Ba2Bi3 (space group Immm, no. 71); RPBE (remark: +1.32 eV on another face); adsorption energy of N by RPBE: 1.03 eV
KAg2SbS4 (space group I-42m); HSE06; calculated band gap: 1.71 eV